{"compound": "ScFe₂In", "space_group": "#51", "method": "r²SCAN + SOC", "μ_orb of In (spins ∥ c) [μB]": 0.002, "orbital magnetic moment of indium with spins along the a axis [μB]": -0.001}
{"compound": "NaFe(SeO₄)₂", "space_group": "#12", "method": "r²SCAN + SOC", "Fe orbital moment for magnetization along [0.79 −0.20 1] [μB]": 0.015, "Fe orbital moment for magnetization along [−0.87 0.79 1] [μB]": 0.015}
{"compound": "CrRhAl₅", "space_group": "#123", "method": "r²SCAN + SOC", "μ_orb of Cr (spins ∥ c) [μB]": -0.003, "orbital magnetic moment of chromium with spins along the a axis [μB]": -0.009}
{"compound": "NiPt", "space_group": "#129", "method": "r²SCAN + SOC", "μ_orb of Pt (spins ∥ c) [μB]": 0.044, "orbital magnetic moment of nickel with spins along the a axis [μB]": 0.032, "orbital magnetic moment of platinum with spins along the a axis [μB]": 0.058}